AlGaMg3N4 (space group Cc, monoclinic), neutral Mg monovacancy (site 3 of 3), 36-atom simulation cell, with respect to the elemental phases
functional: DFT (PBEsol)
energy of formation: 3.88 eV

Ba2CuO3 (space group Immm, orthorhombic), Cu-site Mo, 1 out of 5
functional: r2SCAN+SOC
D(E) averaged from about 0.4 eV below to about 0.4 eV above E_F: 0.188 states/eV per atom

AuBa2 (space group P-3m1, trigonal), Au-site Ni, 1 out of 9
functional: DFT (PBEsol)
D(E) averaged from about 0.4 eV below to about 0.4 eV above E_F: 0.776 states/eV per atom

Al12CoMn (space group Amm2, orthorhombic), neutral Al monovacancy (next to 10 Al and 1 Co), 28-atom simulation cell, with respect to the elemental phases
functional: optB88-vdW
remark: doubtful: it includes the strain energy of another functional's geometry
energy of formation: -0.11 eV

TiHf5NbC7 (space group Cm), neutral Nb-on-Hf antisite (site 5 of 5), 42-atom cell
functional: r2SCAN+D3(BJ)
D(E) averaged from about 0.4 eV below to about 0.4 eV above E_F: 0.189 states/eV per atom

Ag3In2La (space group P6_3/mmc, hexagonal)
functional: HSE06 hybrid DFT
calculated band-gap energy: 0.00 eV

TiSn2PtS8 (space group P-3m1), Bi substituting for Sn, 1 in 6
functional: rev-vdW-DF2
energy of substitution: 1.36 eV

MgHg2S3 (space group Cmc21)
functional: PET-OMat-S (machine-learned potential)
V/N: 25.6 Å^3/atom

rocksalt hafnium monocarbide (space group Fm-3m, cubic), Hf-site Al, 1 out of 16
functional: HSEsol
D(E) averaged from about 0.4 eV below to about 0.4 eV above E_F: 0.142 states/eV per atom

BaPtSiSr (space group R3m, rhombohedral)
functional: r2SCAN meta-GGA
D(E) averaged from about 0.2 eV below to about 0.2 eV above E_F: 0.769 states/eV per atom
mean Fermi velocity ⟨v_F⟩: 2.945 10⁵ m/s

ordered AlP0.5As0.5 (space group R-3m, rhombohedral), As-site Sb, 5.56% Sb-doped
functional: DFT-LDA
D(E) averaged from about 0.4 eV below to about 0.4 eV above E_F: 0.309 states/eV per atom

Pt2RhZn3 (space group P4/mmm, tetragonal)
functional: PET-OMat-S (machine-learned potential)
elastic stiffness coefficient c11: 181.1 GPa
elastic stiffness coefficient c12: 181.8 GPa
elastic stiffness coefficient c13: 148.9 GPa
elastic stiffness coefficient c33: 223.2 GPa
elastic stiffness coefficient c44: 87.82 GPa